| Crystal | Theory | C11 [GPa] | C12 [GPa] | C13 [GPa] | C33 [GPa] | C44 [GPa] |
|---|---|---|---|---|---|---|
| t-O2Zr | MACE-MPA-0 (machine-learned potential) | 310.0 | 219.0 | 64.01 | 276.1 | -3.78 |